Ga4InAs5(100) surface (Imm2, orthorhombic), 4.1-Å-thick slab | WC (remark: doubtful: it includes the strain energy of another functional's geometry) | surface energy per unit area: 0.52 J/m^2